Computed values

According to r2SCAN+U, Ba2NiNbO6 [Fm-3m, #225] has a bulk modulus of 139 GPa.
At the r2SCAN level, Y3NbO7 [P-1, #2] shows a bulk modulus of 163 GPa.
At the r2SCAN+rVV10 level, 2H-CrSe2 shows a bulk modulus of 38 GPa.
At the r2SCAN+U level, Ag3MnO4 [C2/c, #15] shows a bulk modulus of 75 GPa.
At the r2SCAN level, Hf2Mn3Ir [R-3m, #166] shows a bulk modulus of 139 GPa.
At the r2SCAN level, YHfZn4 [Pmmm] shows a bulk modulus of 95 GPa.
At the r2SCAN level, Rb2Zn5As4 [Cmcm] shows a bulk modulus of 51 GPa.
According to r2SCAN+rVV10, Ag2MgGeTe4 [I-42m, #121] has a bulk modulus of 45 GPa.
At the r2SCAN+rVV10 level, CaSn3S4 [Pm] shows a bulk modulus of 44 GPa.
According to r2SCAN, ordered Mg0.75Zn0.25O [Pmmm, #47] has a bulk modulus of 173 GPa.
According to r2SCAN, La4CoAg3 [P4/mmm, #123] has a bulk modulus of 54 GPa.
According to r2SCAN, Sc4PSe3 [Cmmm] has a bulk modulus of 89 GPa.